DFT results

At the r2SCAN0 level, high-temperature barium germanate shows a calculated bandgap energy of 6.57 eV.
At the PBE+D3(BJ) level, Janus SnSSe in P3m1 shows a formation energy from the elements of -0.45 eV atom⁻¹.
At the SevenNet-l3i5 (machine-learned potential) level, TaV3Zr4C4N4 in P3m1 shows an arithmetic mean of the Voigt and Reuss shear moduli of 87.18 GPa, an isotropic Young's modulus in the Voigt–Reuss–Hill (VRH) scheme of 233.8 GPa, a stiffness matrix element C11 of 349.3 GPa, a stiffness matrix element C12 of 163.6 GPa, a stiffness matrix element C13 of 166.3 GPa and a stiffness matrix element C33 of 566.2 GPa.
According to r²SCAN, the (11-20) surface of Hg2ZnS2Se in P3m1 (8.3 Å film) has an E_vac − E_CBM of 4.55 eV.
According to DFT-LDA, a two-dimensional (2D) nanosheet of As2Se3 (arsenic selenide) in C2/m (2 layers) has a calculated bandgap energy of 0.58 eV. In the lab, bulk As2Se3 (amorphous) shows an optical gap of 1.77 eV.
According to GGA-PBEsol, InAlPSb in P3m1 has a K0 of 60 GPa.
At the MACE-MPA-0 (machine-learned potential) level, the (010) surface of orthorhombic tungsten diphosphide (11.1 Å film) shows an E_surf of 1.21 J/m².
At the rigid-ion Morse (force field) level, the (100) surface of SiO2 in Pna21 (5.1 Å film) (remark: doubtful) shows an E_surf of 1.42 J/m². When SiO2 (phase not stated) is measured, the mean surface energy is 0.307 J/m² (silica).
According to DFT-LDA, the (100) surface of CaFeCoP2 in I-4m2 (3.8 Å film) (remark: doubtful) has a near-Fermi-level density of states (DOS, window half-width ≈ 0.2 eV) of 0.938 states/eV per atom.
According to r²SCAN, Ge substituting for Sb (site 4 of 4) in In5PSb4 in R3m (1 in 12) has an a-axis lattice constant of 4.513 angstrom, a c-axis lattice parameter of 55.73 angstrom, an avg. dopant–NN distance (4 neighbors) of 2.622 angstrom and a relative change in volume per atom of -1.492 %.
According to GGA-PBEsol, a film, in (10-10) orientation, of AuCdSn2 (about 12 Å thick (on the ordered crystal's own axes)) has a calculated bandgap energy of 0.00 eV.
At the AM05 level, the (110) surface of Li3Ag in Fm-3m (6.8 Å film) shows a work function of 2.96 eV.
At the GGA-PBE level, the (100) surface of Si2CGe in Pmn2_1 (6.9 Å film) shows an E_vac − E_CBM of 4.44 eV.
According to PW91, SiTeS in I2_12_12_1 has a K0 of 19 GPa.
At the HSE level, MnCrAl2O4Cl4 in Fmm2 shows a calculated bandgap energy of 1.81 eV.
At the GGA-PBE level, a V_O[0] center (site 2 of 2) in InGa3O6 in R3 (40-atom cell) shows an average outward breathing displacement of the defect's nearest neighbours of -0.069 angstrom and a maximum host-atom displacement of 0.502 angstrom.